When the band of the Si-O stretch of OH bonded to Si (the higher in wavenumber of 2 such; one mode per cell) at the reacting site before the step O-H* + HfCl4 → O-HfCl3* + HCl on OH-terminated 4H-SiC(0001) (one OH per surface Si atom) (cell area 1.0 nm²) is calculated with r²SCAN+rVV10 (remark: an idealized termination), the mean length of the stretching bonds is 1.654 Å and the Cartesian force constant between the bond's two atoms (along the bond) is 23.5 eV/Å².